Formula; Space group; System; Method; DOS within ~0.2 eV of EF [states/eV per atom]
ZrIrCu; No. 63; (100) surface, 6.3 Å slab; LDA; 0.638